Simulation summary

Formula; System; Functional; Remark; Combined formation (lowest) and long-range migration energy, E_f + Eb, in the +1 charge state [eV]
H_i in low-density a-InGaZnO₄ (ρ = 4.75 g/cm³); 168-atom supercell, sample 4, EF at the CBM, referenced to ½H₂; HISS; "a learned potential made the glass; the activation energy is too high, to judge by measurements"; 0.94